Computed values

## rubidium lithium molybdate (RbLiMoO4) in I-4
r2SCAN results
formation energy per atom: -2.3 eV atom⁻¹

## Ni2RhAl in P4/mmm
PET-OMat-S (machine-learned potential) results
formation energy per atom: -0.5 eV atom⁻¹

## LuSc3N4 in P4/mmm
BLYP results
remark: doubtful: it includes the strain energy of another functional's geometry
formation energy per atom: -2.1 eV atom⁻¹

## NbCo2Cu in Fm-3m
optB88-vdW results
formation energy per atom: -0.1 eV atom⁻¹

## InGa3PAs3 in Pmm2
SCAN results
remark: doubtful: it includes the strain energy of another functional's geometry
formation energy per atom: -0.4 eV atom⁻¹

## Hf2CSn in R-3m
r2SCAN results
formation energy per atom: -0.8 eV atom⁻¹

## Ti2NbAu in P4/mmm
r2SCAN+SOC results
formation energy per atom: -0.3 eV atom⁻¹

## TiHf in P4/mmm
PBEsol results
formation energy per atom: 0.1 eV atom⁻¹